DFT results

Formula, Symmetry, Method, Result, experiment
Bi2YO4Br, P4/mmm, r2SCAN, mean electron mass 0.27 m_e, -
Sn2TaTi5, I4/mmm, r2SCAN, bulk modulus 128 GPa, -
TiTa2Se2S4, P3m1, r2SCAN+rVV10, "electrons per atom (filled shells, Ti 3d) 2.8; band centre from the Fermi level (filled shells, Ti 3d) -2.31 eV; electrons per atom (filled shells, Ta 5d) 3.8; electrons per atom (filled shells, Se 4p) 4.4; band centre from the Fermi level (filled shells, Se 4p) -2.56 eV; electrons per atom (filled shells, S 3p) 4.4", -
Rh7Sb, Fm-3m, r2SCAN, states at Fermi level with spin-orbit coupling 1.03 per eV per atom, -
hexagonal gadolinium oxysulfide, P-3m1, r2SCAN, quadrupole coupling size (O) 0.871 MHz; highest NQR line (O) 0.261 MHz; field gradient Vzz (S) 1.50 ×10²¹ V/m²; field gradient's asymmetry (S) 0.01; quadrupole coupling size (S) 2.52 MHz; highest NQR line (S) 1.26 MHz, -
Hf2ScGe2, P4/mbm, r2SCAN, "electrons per atom (filled shells, Sc 3d) 1.8; band centre from the Fermi level (filled shells, Sc 3d) -1.50 eV; electrons per atom (filled shells, Hf 5d) 3.2; band centre from the Fermi level (filled shells, Hf 5d) -2.11 eV; electrons per atom (filled shells, Ge 4s) 1.3; band centre from the Fermi level (filled shells, Ge 4s) -9.19 eV", -
Nd3Se4, I-43d, r2SCAN+rVV10, absorption of a small sphere in water (400 to 700 nm) 4.7 μm²/μm³; absorption of a small sphere in water (700 to 1350 nm) 10 μm²/μm³, -
VLaF5, C2/c, r2SCAN+U, other spins edge below the valence band top 5.33 eV; other spins edge above the conduction band bottom 0.00 eV, -
hexagonal Laves phase Fe2Hf, -, r2SCAN, net moment 1.23 μB/atom, "Fe2Hf (MgCu2 type, Fd-3m): saturation moment per atom 0.973 μB"
RhGeTe, P2_1/c, r2SCAN, energy of formation -0.52 eV/atom, -
Sn3Pt4MgSr2, P-4m2, r2SCAN, interband ε2 (0.5 eV) 75; interband ε2 (0.75 eV) 48; interband ε2 (1 eV) 29; interband ε2 (1.25 eV) 19; interband ε2 (1.5 eV) 16; interband ε2 (2 eV) 8.8, -
MoVGaO6, P4_2nm, r2SCAN+U shifted to the HSE06 gap, calculated onset above band gap 0.21 eV; onset of direct absorption at 10 per μm 3.01 eV; direct absorption at 589 nm 1.9 per μm; efficiency of an ideal solar cell 0.5 μm thick by direct absorption 20.0 %, -
Au3Pd2Mn, Fddd, r2SCAN, states at the Fermi level 0.32 per eV per atom, -
PaSc2Tl3S6, C2/m, r2SCAN+rVV10, "band centre from the Fermi level (filled shells, Pa 5f) -1.58 eV; electrons per atom (filled shells, S 3p) 4.6; band centre from the Fermi level (filled shells, S 3p) -4.04 eV", -
CrIn2Cl4, I4/mmm, r2SCAN+U+rVV10, quadrupole coupling size (Cr) 13.7 MHz; highest NQR line (Cr) 6.85 MHz, -
NaRa4Bi3O12, Im-3m, r2SCAN, mean electron mass 0.32 m_e, -
Al2Cu2Se3S, C2, r2SCAN, hole mass (at 26° from the normal to the ab plane) 0.47 m_e; hole mass (along b) 1.3 m_e; hole mass (at 26° from a) 2.7 m_e, -
VRbCl6, C2/m, HSE06, calculated band gap 1.76 eV, -
Eu3RuO7, Cmcm, r2SCAN, elastic constant (C44) 62.4 GPa; elastic constant (C55) 94.7 GPa; elastic constant (C66) 73.2 GPa, -
W3V8Zr, P3m1, r2SCAN, interband ε2 (3 eV) 21; interband ε2 (5 eV) 16, -
Ba5CaMg4, P4/mmm, r2SCAN, mean Bader basin volume (Ba) 38.3 Å³; mean Bader basin volume (Ca) 60.6 Å³; mean Bader basin volume (Mg) 48.4 Å³, -
Al4La3Ge4, C2/m, r2SCAN, plasma frequency 2.99 eV; rms Fermi velocity 5.11 ×10⁵ m/s; resistivity times mean free path 30.3 ×10⁻¹⁶ Ω m²; lowest plasma frequency 2.44 eV; highest plasma frequency 3.27 eV; resistivity times mean free path along best axis 25.6 ×10⁻¹⁶ Ω m², -
Co3Si4, Pnma, r2SCAN, unscreened plasma energy of free electrons 3.05 eV; least unscreened plasma energy over polarisations 1.89 eV; lowest plasmon 20.77 eV; sunlight absorbed by an opaque piece 53 %; daylight through a 10 nm film 25 %; width of hyperbolic range 0.08 eV, -
Rb3H3As2O8, P1, r2SCAN shifted to the HSE06 gap, refractive index at long wavelengths 1.59; electronic permittivity 2.52; refractive index at 589 nm 1.60; birefringence at long wavelengths 0.060; birefringence at 589 nm 0.062; Abbe number 60, -
Pu4Cs3Br12, Im-3, r2SCAN+U, site moments (Pu) 5.41 μB, -
Cr2MoF8, C2/m, r2SCAN+U, volume 12.7 Å³/atom, -
C14H9O10S2Yb, P-1, r2SCAN+rVV10, volume 10.4 Å³/atom, -
K3NaMo2O8, P-3m1, r2SCAN, hole mass (in the ab plane) 4.3 m_e; hole mass (along c) 16 m_e, -
C7H12CuN5S3, P2_1/m, r2SCAN+rVV10, distance to the next valence band 0.00 eV, -
RaPb2Br6, P-31m, r2SCAN+rVV10 shifted to the HSE06 gap, onset of direct absorption at 1 per μm 4.38 eV; calculated onset above band gap 0.32 eV; onset of direct absorption at 10 per μm 4.70 eV; direct absorption at 589 nm 0.00 per μm; efficiency of an ideal solar cell 0.5 μm thick by direct absorption 0.0 %, -
AlLi4KO4, P2_1/c, r2SCAN, elastic constant (C44) 50.4 GPa; elastic constant (C55) 47.8 GPa; elastic constant (C66) 48.1 GPa; elastic constant (C15) -0.2 GPa; elastic constant (C25) 5.7 GPa; elastic constant (C35) -8.8 GPa, -
Rh4ScLa2Si3, P-4m2, r2SCAN, interband ε2 (3 eV) 16; interband ε2 (5 eV) 9.5, -